DFT results

Crystal & Symmetry & Functional & Result \\
\hline
Fe₇Mn₆Mo₄C₅ & #8 & PBE & net moment 0.04 μB per atom \\
AuAgS & #70 & PBEsol & volume 20.1 Å³ per atom \\